DFT results

At the r2SCAN + transition-state theory level, an O vacancy in amorphous InGaZnO4 (cooled at 3 K/ps) (168-atom sample no. 7) (remark: a learned potential made the glass; not checked against measurements; the highest saddle's energy is only estimated) shows an Ea of defect diffusion in charge state +2, 100–400 °C of 1.21 eV and a log₁₀(D₀ / cm² s⁻¹) for charge state +2, 100–400 °C of -3.2.